Q: What does HISS give for the O interstitial near the SiO2/4H-SiC(1-100) interface (0.0 Å deep in the 4H-SiC at interface 2, +1 charge state bonded to 1 C + 1 Si, -2 charge state bonded to 2 Si) (remark: one site in one model; a metastable level in HSE06; its rebonding leaves an atom further out short of a bond; the defect moves or rebonds away from this site; its depth differs with its charge; the same calculation in HSE06 missed its lab check)?
A: The (-1/-2) charge transition level above the VBM of 4H-SiC is 2.75 eV.